Computed values

We ran r2SCAN on garnet-type Ca$_{3}$In$_{2}$Si$_{3}$O$_{12}$ and found that its average net Bader charge per Ca atom is 1.63 e, its average net Bader charge per In atom is 2.04 e, its average net Bader charge per Si atom is 3.30 e and its average net Bader charge per O atom is -1.57 e.

We ran r2SCAN+rVV10 on Bi$_{2}$Se$_{4}$Cl$_{7}$ (#2) and found that its shortest Se–Se distance is 2.32 Å and its NN Bi–Cl separation is 2.54 Å.

When Zr3Rh5Si2 (P4/mbm) is calculated with r2SCAN, the average net Bader charge per Zr atom is 1.73 e, the average net Bader charge per Rh atom is -1.16 e and the average net Bader charge per Si atom is 0.31 e.

We ran r2SCAN on Ca2LaCu2Al7 (R-3m) and found that its heat of formation is -0.42 eV per atom.

We ran r2SCAN on Hf$_{3}$CoGa$_{3}$ (#12) and found that its electronic DOS at the Fermi energy is 0.55 per eV per atom.

We ran r2SCAN on Sc$_{4}$Pt$_{2}$Ga (#166) and found that its NN Sc–Pt separation is 2.76 Å and its NN Sc–Ga separation is 2.87 Å.

We ran r2SCAN on Sc$_{4}$Cu$_{2}$AuZn (#166) and found that its occupation n_3d per Zn atom is 9.9 and its occupied Zn 3d band centre relative to E$_{F}$ is -7.29 eV.

When Pd2Cu3Ga8 (Cmmm) is calculated with r2SCAN, the position of the reflectivity dip is 630 nm and the reflectivity at the dip wavelength is 66 %.

When MnAl$_{2}$TiO$_{6}$ (#146) is calculated with HSE06, the max abs(m) in Mn atomic spheres is 4.12 μB.

We ran r2SCAN on Ca$_{2}$Pt$_{4}$Ga$_{3}$Sb (#115) and found that its R(450 nm) is 55 %, its R(550 nm) is 61 %, its R(633 nm) is 68 % and its R(650 nm) is 69 %.

When RbGdBeS$_{3}$ (#63) is calculated with r2SCAN+rVV10 shifted to the HSE06 gap, the refractive index n along [100] at λ = 589 nm is 2.26, the b-axis refractive index at 589 nm is 2.13 and the refractive index n$_{c}$ at 589 nm is 2.27.

We ran r2SCAN+rVV10 shifted to the HSE06 gap on FrH$_{4}$I$_{3}$ (#12) and found that its long-wavelength refractive index is 2.12, its high-frequency relative permittivity is 4.51, its index of refraction n for 589 nm light is 2.55, its long-wavelength refractive-index anisotropy is 1.107, its birefringence (λ = 589 nm) is 1.943 and its energy at which direct absorption first reaches 1 per micrometre is 2.62 eV.